DFT results

crystal; system; functional; remark; result
uncoated NiAl(110) substrate; ordered monolayer of the alkyne C10H18 (R-C≡CH → RCC* + ½ H2, R = octyl), grafting density 4.33 molecules/nm², 1 per simulation cell; BEEF-vdW on rev-vdW-DF2 geometries; "this kind of calculation missed its lab check; such changes were mostly too negative"; change in work function on coating -1.31 eV
bare CoSi2(111), ending in a Si-Co-Si trilayer; ordered monolayer of the thiol C10H5F17S (R-SH → RS* + ½ H2, R = 1H,1H,2H,2H-perfluorodecyl), 2.73 molecules per nm², 1 per cell; BEEF-vdW on rev-vdW-DF2 geometries; "this kind of calculation missed its lab check; such changes were mostly too negative"; change in work function on coating -0.13 eV
uncoated GaN(10-10) substrate; ordered monolayer of the phosphonic acid C11H26NO3P (R-PO(OH)2 → RPO3H* + H*, R = 11-aminoundecyl, H* on a surface anion), grafting density 2.43 molecules/nm², 2 per simulation cell; BEEF-vdW on rev-vdW-DF2 geometries; "this kind of calculation missed its lab check; such changes were mostly too negative; protons moved, so the layer isn't quite the equation's product"; change in work function on coating (the step in the vacuum level, with no band bending) 0.68 eV
pristine (110) surface of rutile TiO2; ordered monolayer of the carboxylic acid C12H24O2 (R-COOH → RCOO* + H*, R = undecyl, H* on a surface anion), grafting density 2.61 molecules/nm², 1 per simulation cell; r²SCAN+rVV10 on rev-vdW-DF2 geometries; "this kind of calculation missed its lab check; sensitive to the slab's thickness; such changes were mostly too negative"; change in work function on coating (the step in the vacuum level, with no band bending) -1.50 eV
(0001) face of bare ruthenium; ordered monolayer of the sulfonic acid C6H6O3S (R-SO3H → RSO3* + ½ H2, R = phenyl), grafting density 3.17 molecules/nm², 1 per simulation cell; optB88-vdW on rev-vdW-DF2 geometries; "this kind of calculation missed its lab check; such changes were mostly too negative; noisy by about 0.05 eV"; change in work function on coating -2.67 eV
(110) face of bare tantalum; ordered monolayer of the phosphonic acid C18H39O3P (R-PO(OH)2 → RPO3* + H2, R = octadecyl), grafting density 4.35 molecules/nm², 1 per simulation cell; optB88-vdW on rev-vdW-DF2 geometries; "this kind of calculation missed its lab check; such changes were mostly too negative; noisy by about 0.05 eV"; change in work function on coating -2.08 eV
(111) face of bare platinum; ordered monolayer of the alkyne C6H10 (R-C≡CH → RCC* + ½ H2, R = butyl), grafting density 5 molecules/nm², 1 per simulation cell; optB88-vdW on rev-vdW-DF2 geometries; "this kind of calculation missed its lab check; such changes were mostly too negative; noisy by about 0.05 eV"; change in work function on coating -2.25 eV
uncoated AlN(10-10) substrate; ordered monolayer of the thiol C11H24OS (R-SH → RS* + H*, R = 11-hydroxyundecyl, H* on a surface anion), grafting density 3.24 molecules/nm², 1 per simulation cell; BEEF-vdW on rev-vdW-DF2 geometries; "this kind of calculation missed its lab check; such changes were mostly too negative"; change in work function on coating (the step in the vacuum level, with no band bending) -1.61 eV
bare RuO2(110); ordered monolayer of the carboxylic acid C5H10O2 (R-COOH → RCOO* + H*, R = butyl, H* on a surface anion), 3.4 molecules per nm², 2 per cell; r²SCAN+rVV10 on rev-vdW-DF2 geometries; "this kind of calculation missed its lab check; r2SCAN+rVV10's magnetism here may be an artefact; such changes were mostly too negative; without spin, though the layer may be magnetic"; change in work function on coating -0.67 eV
hydroxylated m-ZrO2(-111), 4.5 bridging OH groups per nm²; ordered monolayer of the aminosilane C10H17NSi (O-H* + R-SiMe2(NMe2) → O-SiMe2R* + HNMe2, R = phenyl), grafting density 2.25 molecules/nm², 1 per simulation cell; rev-vdW-DF2; "this kind of calculation missed its lab check; such changes were mostly too negative"; change in work function on coating (the step in the vacuum level, with no band bending) -0.47 eV
uncoated TiN(100) substrate; ordered monolayer of the thiol C12H23F3S (R-SH → RS* + ½ H2, R = 12,12,12-trifluorododecyl), grafting density 3.2 molecules/nm², 2 per simulation cell; optB88-vdW on rev-vdW-DF2 geometries; "this kind of calculation missed its lab check; such changes were mostly too negative; noisy by about 0.05 eV"; change in work function on coating 2.08 eV
(100) face of bare copper; ordered monolayer of C6H6O (R-OH → RO* + ½ H2, R = phenyl), grafting density 4.51 molecules/nm², 2 per simulation cell; r²SCAN+rVV10 on rev-vdW-DF2 geometries; "this kind of calculation missed its lab check; such changes were mostly too negative"; change in work function on coating -0.30 eV